Calculated properties

When triclinic Nb7Ta4 [P-1, #2] (at 12 gigapascals) is calculated with PBEsol, the density of states within about 0.4 eV of the Fermi level is 1.324 states/eV per atom.